At the r²SCAN level, hexagonal Ti6PdSn2 (space group P-62m) shows a density of 6.458 g/cm³, a mean distance to the nearest neighbour of 2.717 Å, a lattice constant a of 7.575 Å, a lattice constant c of 3.265 Å and a mean distance from the Pd site to its 6 nearest neighbours of 2.553 Å.
At the r²SCAN level, tetragonal In4AlAs5 (space group I-4) shows a density of 5.253 g/cm³, a mean distance to the nearest neighbour of 2.550 Å, a lattice constant a of 9.509 Å, a lattice constant c of 6.019 Å and a mean distance from the As site to its 4 nearest neighbours of 2.607 Å.